Computed values

TM predicts that Sr at the Ca position in Ru<sub>2</sub>CaP<sub>2</sub> [I4/mmm] (1/5 substitution) has a density of electronic states g(E) within roughly 0.4 eV on either side of the Fermi level of 0.312 states/eV per atom.
DFT (PBEsol) predicts that a neutral N vacancy (next to 2 Mo and 3 Zr) in MoZrN<sub>2</sub> [P-6m2] (32-atom supercell) has a density of electronic states g(E) within roughly 0.4 eV on either side of the Fermi level of 0.426 states/eV per atom.
r2SCAN meta-GGA predicts that Ta at the Mo position (15-fold site) in NiMo<sub>3</sub>B<sub>3</sub> [Cmcm] (1/18 substitution) has a density of electronic states g(E) within roughly 0.4 eV on either side of the Fermi level of 0.355 states/eV per atom.
rev-vdW-DF2 predicts that full-Heusler HfNi2Sn [Fm-3m] has a density of electronic states g(E) within roughly 0.4 eV on either side of the Fermi level of 0.558 states/eV per atom.
DFT (PBEsol) gives a neutral In vacancy in InCuNi<sub>2</sub> [I-4m2] (32-atom supercell) (remark: doubtful: the average over energy may be far from the value at the Fermi level itself, and can even change the other way) a density of electronic states g(E) within roughly 0.4 eV on either side of the Fermi level of 0.948 states/eV per atom.
MS-PBEl gives PbNiLu [P-62m] a density of electronic states g(E) within roughly 0.4 eV on either side of the Fermi level of 0.414 states/eV per atom.
r2SCAN meta-GGA gives Li at the Cu position (site 1 of 2) in Y-124 (Cu<sub>4</sub>YBa<sub>2</sub>O<sub>8</sub>) (Li doping level: 12.5%) a density of electronic states g(E) within roughly 0.4 eV on either side of the Fermi level of 0.265 states/eV per atom.
HSE06 hybrid DFT gives A15 IrNb<sub>3</sub> (remark: doubtful: the average over energy may be far from the value at the Fermi level itself, and can even change the other way) a density of electronic states g(E) within roughly 0.4 eV on either side of the Fermi level of 0.474 states/eV per atom.
DFT (PBEsol) gives a neutral Se vacancy in FeCu<sub>3</sub>Se<sub>4</sub> [P-43m] (32-atom supercell) a density of electronic states g(E) within roughly 0.4 eV on either side of the Fermi level of 0.464 states/eV per atom, a spin polarisation of the electronic states near the Fermi level of 57.76 %, a net spin magnetization integrated over the cell of 12.02 μ_B and a highest spin magnetic moment among all atomic sites of 2.642 μ_B.
DFT-LDA predicts that 2H-TaSe<sub>2</sub> [P6<sub>3</sub>/mmc] has a density of electronic states g(E) within roughly 0.4 eV on either side of the Fermi level of 0.661 states/eV per atom.
DFT (PBEsol) predicts that V<sub>4</sub>TaSi [Cmmm] has a density of electronic states g(E) within roughly 0.4 eV on either side of the Fermi level of 1.050 states/eV per atom and a mixing energy relative to V<sub>5</sub>Si and Ta<sub>5</sub>Si in the Cmmm structure of 66.26 meV/atom.
DFT-LDA predicts that neutral interstitial Si in WTiZr<sub>3</sub>Si<sub>3</sub> [P-6c2] (32-atom supercell) has a density of electronic states g(E) within roughly 0.4 eV on either side of the Fermi level of 0.536 states/eV per atom.
MVS predicts that neutral Al on the Rh site in Al<sub>3</sub>RhMg<sub>2</sub> [P6<sub>3</sub>/mmc] (36-atom supercell) has a density of electronic states g(E) within roughly 0.4 eV on either side of the Fermi level of 0.292 states/eV per atom.
r2SCAN+rVV10 gives Mo at the Cr position in Pt<sub>9</sub>CrTi<sub>2</sub> [P4/mmm] (1/4 substitution) a density of electronic states g(E) within roughly 0.4 eV on either side of the Fermi level of 0.620 states/eV per atom, a spin polarisation of the electronic states near the Fermi level of 35.70 % and a highest spin magnetic moment among all atomic sites of 3.642 μ_B.
r2SCAN meta-GGA gives Ta<sub>3</sub>S<sub>4</sub> [P6<sub>3</sub>/m] a density of electronic states g(E) within roughly 0.4 eV on either side of the Fermi level of 0.370 states/eV per atom.
HSE06 hybrid DFT gives a neutral interstitial B atom in Al<sub>5</sub>CuHf [P4/mmm] (28-atom supercell) a density of electronic states g(E) within roughly 0.4 eV on either side of the Fermi level of 0.339 states/eV per atom.